- amorphous InGaZnO4 surface model (OH coverage = 6.9 nm⁻²), band of the bend of OH bonded to Ga (mixed with the bend of OH bonded to two Zn; the lower in wavenumber of 2 such; one mode per cell) at the reacting site before the step O-H* + O-AlCl2* → (O)2AlCl* + HCl (earlier: AlCl3 monomer binds at O-H and loses Cl as HCl), 1.2 nm² supercell: DFT (PBEsol) (remark: not checked against measurements; one small patch, and a learned potential made the glass; other bonds also changed, which the equation doesn't show) infrared intensity (per cell, field normal to the surface) 12 km/mol
- gaseous Pt(CO)3(SMe2), name: tricarbonyl(dimethyl sulfide)platinum: binary-encounter-Bethe (BEB) theory on G0W0 levels//ωB97X-D3(BJ) (remark: not checked against measurements) electron-impact ionization rate coefficient (Maxwellian electrons, kT = 2 eV) 1.1e-15 m³/s, electron-impact ionization rate coefficient (Maxwellian electrons, kT = 3 eV) 7e-15 m³/s, electron-impact ionization rate coefficient (Maxwellian electrons, kT = 5 eV) 3.9e-14 m³/s, electron-impact ionization rate coefficient (Maxwellian electrons, kT = 10 eV) 1.9e-13 m³/s
- atomic hydrogen adsorbed on the Al-terminated (110) surface of Al3Ta with 5.7 preadsorbed iodine atoms per nm², 1.4 nm² surface supercell: r2SCAN+rVV10//rev-vdW-DF2 (remark: the same calculation in rev-vdW-DF2 missed its lab check on clean surfaces) formation energy (against H2(g)) -0.46 eV, change in adsorption energy from the clean surface (positive if weaker) -0.51 eV
- NiAl(110)/O-terminated α-quartz SiO2(0001) coincidence interface with W substituted on Al sites, solute on an Al site, 1.0 Å from the interface, 1.74 nm²/solute, 15:8 matched surface cells, rotated 30°, SiO2 strained by 2.9%/0.8%: r2SCAN meta-GGA (remark: not checked against measurements; an idealized interface, with no sites tried inside the SiO2; the partner has distorted) segregation energy from a substitutional site in bulk NiAl (negative if bound) -0.30 eV